Formula, Case, Functional, Remark, Result
bare a-InGaZnO4, "Si atom (in a molecule with no bond to the surface; bonded to 3 H and Si; one of 2 alike) of intact adsorbed Si2H6, coverage = 0.86/nm2", r²SCAN+rVV10, "one small patch, and a learned potential made the glass; at best metastable, as a reacted form is lower", distance from Si to its nearest bonded H neighbour 1.48 Å; distance from Si to its farthest bonded H neighbor 1.50 Å; r(Si-Si) 2.35 Å; vertical position with respect to the top non-H surface atom prior to adsorption -0.1 Å
"barium-doped Hf0.75Zr0.25O2 in the polar Pca2_1 phase, Ba on 3.12% of cation sites with compensating V_O on 1.56% of O sites", "no applied stress, random alloy modelled by one Hf23Zr8BaO63 SQS, single-domain, axis convention: 1 the longest axis, 3 parallel to P on the fluorite-referenced branch", PBEsol, not checked against measurements, stiffness coefficient C11 364 GPa; stiffness coefficient C22 356 GPa; stiffness coefficient C33 358 GPa; stiffness coefficient C23 118 GPa; stiffness coefficient C13 110 GPa; stiffness coefficient C12 138 GPa
pair of neutral Br and Lu atoms in vacuum, "state: lowest found, energy reference: free atoms", scalar-relativistic MP2, not checked against measurements, interaction energy ΔE_int at 1.3 Å 55.31 eV; interaction energy ΔE_int at 1.4 Å 35.53 eV; interaction energy ΔE_int at 1.5 Å 22.28 eV; interaction energy ΔE_int at 1.6 Å 13.25 eV; interaction energy ΔE_int at 1.8 Å 2.699 eV; interaction energy ΔE_int at 2 Å -2.287 eV
"2×1-reconstructed Si(001), otherwise H-terminated", "reaction Si2H5* + H* → SiH2* + SiH4(g) (elimination from an adsorbed fragment; the group's SiH3 leaves with the other site's H, and its Si atom bonds to that site) at the two atoms of one dimer (Ge-Si2H5 and Ge-H), surface cell area 2.36 nm²", HSE06-D3(BJ)//r²SCAN+rVV10, not checked against measurements, "energy of reaction to the separated products 1.33 eV; ΔE_rxn (adsorbed products, before desorption) 0.99 eV; ΔE_des of the gaseous product 0.34 eV"
pair of neutral B and Au atoms in vacuum, "state: lowest found, energy reference: free atoms", scalar-relativistic LDA, not checked against measurements, interaction energy ΔE_int at 0.5 Å 629.1 eV; interaction energy ΔE_int at 0.6 Å 358.0 eV; interaction energy ΔE_int at 0.7 Å 208.6 eV; interaction energy ΔE_int at 0.8 Å 120.5 eV; interaction energy ΔE_int at 0.9 Å 69.82 eV; interaction energy ΔE_int at 1 Å 40.16 eV
"H-Ge(100) surface (2×1, 1 H on each dimer atom)", "etch step (*Ge)2(*GeH)GeH + HBr(g) → (*Ge)2(*GeH)GeBr + H2(g) (HBr replacing H), 1.28 nm² supercell", r²SCAN+rVV10, -, bond length d_Ge–Br in the product for the bond formed in the reaction 2.35 Å
gaseous BeF, name: beryllium monofluoride, CCSD(T)//ωB97X-D3(BJ), not checked against measurements, vertical ionization energy 9.07 eV; adiabatic ionization energy 9.01 eV; VEA 1.07 eV; adiabatic electron affinity (EA_a) 1.09 eV; negative-ion vertical detachment energy 1.14 eV
β-Si3N4(0001) surface terminated with 6.0 NH2 and 6.0 NH per nm², "band of the twist of CH2 bonded to two C (one mode per cell) at the reacting site after the step N-H* + Si(nPr)Cl3 → N-Si(nPr)Cl2* + HCl, 1.5 nm² supercell", rev-vdW-DF2, such values missed their lab check in r2SCAN+rVV10; the product may have lower forms, harmonic frequency 1292 1/cm
the gas-phase dissociative ionization e⁻ + SnH3(SiMe3) → SnH2(SiMe3)⁺ + H + 2 e⁻, -, B2GP-PLYP-D3(BJ)//ωB97X-D3(BJ), not checked against measurements, thermochemical threshold at 0 K 9.62 eV
wurtzite AlN with Y on 8.33% of the cation sites, "(0001) film at -3% biaxial strain, one quasi-random Al44Y4N48 cell", LDA, the same calculation in r2SCAN+rVV10 missed its lab check, squared thickness-mode coupling factor k_t² 4.3 %
Si(nPr)Cl3 adsorbed on bare Co(0001), "adsorbed without dissociation, 1.19/nm²", rev-vdW-DF2, "the same calculation in r2SCAN+rVV10 missed its lab check; at best metastable, as a reacted form is lower in r2SCAN+rVV10", adsorption energy E_ads (negative = exothermic) -0.67 eV
interstitial H near the interface of amorphous HfO2 on monolayer MoS2, "0.3 Å into the monolayer MoS2 from interface 1, bonded to 1 O at charge +1, bonded to 1 Hf at charge -1", HSE06+D3(BJ), one site in one model, "total spin magnetic moment (q = +1) 0.00 Bohr magnetons; shortest bond length of the H atom, to O, charge state +1 0.968 Å; atomic charge of H in the intrinsic atomic orbital basis, charge state +1 0.34 e"